Calculated properties

PBE+D3(BJ) gives Zn substituting for Ga (site 7 of 8) in Ga2TeSe in P3m1 (12.5% Zn) a theoretical energy of the lowest unoccupied state relative to the highest occupied state of 0.000 eV.

RPBE predicts that a Bi substitutional in Te-I (1 in 27) has a theoretical energy of the lowest unoccupied state relative to the highest occupied state of 0.000 eV.

DFT-LDA predicts that Cu2InGaO4 in P-3m1, no. 164 has a theoretical energy of the lowest unoccupied state relative to the highest occupied state of 0.172 eV.

PBE+D3 predicts that a Pb-on-In substitution (site 4 of 7) in In7As2Sb5 in R3m, no. 160 (14.3% Pb) has a theoretical energy of the lowest unoccupied state relative to the highest occupied state of 0.000 eV.